Calculated properties

compound & system & method & remark & shortest carbon–hydrogen distance, from the molecule to the surface [Å] & total Bader charge of the adsorbed molecule [e] \\
\hline
amorphous Si3N4 surface with 4.3 NH2 nm⁻² and 4.3 NH nm⁻² & tricarbonyl(2,3-dimethylbutadiene)ruthenium adsorbed, 1.16 nm² cell & r2SCAN+rVV10 & one patch of a glass that a learned potential made; the slab has a lower form & 2.40 & -0.02 \\